Computed values

r2SCAN+rVV10 run on ordered Sn₀.₅Ge₁.₅SiN₄ [Pm], carbon substitutional on nitrogen (site 7 of 8), 1-in-16 replacement finished: computed largest energy gap near the Fermi level = 1.336 eV, computed energy gap between occupied and unoccupied states = 1.052 eV
PBE0@PBE run on In2GaAlO6 [R3] finished: computed largest energy gap near the Fermi level = 4.476 eV, computed energy gap between occupied and unoccupied states = 4.476 eV
DFT (PBE) run on cubic perovskite KMnF3 [Pm-3m], Sr substituting for K, 1 in 8 finished: computed largest energy gap near the Fermi level = 2.417 eV, computed energy gap between occupied and unoccupied states = 0.000 eV
BLYP run on Li₂ZrWO₆ [R3], niobium substitutional on tungsten, 1-in-4 replacement finished: computed largest energy gap near the Fermi level = 3.045 eV, computed energy gap between occupied and unoccupied states = 0.000 eV